crystal, system, method, remark, result
Si-Si bond cleavage in SiH₂(OH)-SiH₂SiH₃ (a cluster model of silicon) by OH⁻ in aqueous solution, "3 added explicit waters, c(etchant) = 1 mol/L, along the associative path", DLPNO-CCSD(T)/CBS//B3LYP-D4 plus ωB97M-V/SMD solvation, this method missed its lab check; the change with temperature is unreliable, "log10 of the Eyring rate per bond in s⁻¹ (80 °C, 1 mol/L of etchant) 4.6"
Ti-N bond-breaking reaction in wet etching of an oxidized titanium nitride surface (modeled as the cluster Ti(OH)₃-NHTi(OH)₃) by aqueous HBr, "3 extra explicit H2O, [preassociated etchant] = 1 M, via initial coordination of the entering group to the metal", r2SCAN-D4/SMD//B3LYP-D4, "this method missed its lab check; the change with temperature is unreliable; the metal has fewer neighbors than in many solids, so may react far more easily than its film; the metal may hold too few waters; ωB97M-V's barriers on metals are below measured ones; forms with a further bridge, which can be much lower, were left out", "log10 of the Eyring rate per bond in s⁻¹ (80 °C, 1 mol/L of preassociated etchant) 7.4"
the aqueous cleavage of the Si-O bond of Si(OH)3-OZr(OH)3 (a cluster model of a silicate of Zr) by HF, "3 further explicit waters, etchant at 1 mol/L, associative path", r2SCAN-D4/SMD//B3LYP-D4, "this method missed its lab check; the change with temperature is unreliable; the metal has fewer neighbors than in many solids, so may react far more easily than its film; the metal may hold too few waters; forms with a further bridge, which can be much lower, were left out", "log10 of the Eyring rate per bond in s⁻¹ (80 °C, 1 mol/L of etchant) 2.9"
Al–O bond cleavage by F⁻ in the aluminum silicate cluster model Al(OH)₂(H₂O)-OSi(OH)₃ in aqueous solution, "3 additional explicit water molecules, 1 M etchant, pathway in which the metal first binds the incoming group", PBE0-D3(BJ)/SMD//B3LYP-D4, "this method missed its lab check; the change with temperature is unreliable; the metal has fewer neighbors than in many solids, so may react far more easily than its film; the metal may hold too few waters; ωB97M-V's barriers on metals are below measured ones; forms with a further bridge, which can be much lower, were left out", "log10 of the Eyring rate per bond in s⁻¹ (80 °C, 1 mol/L of etchant) 2.9"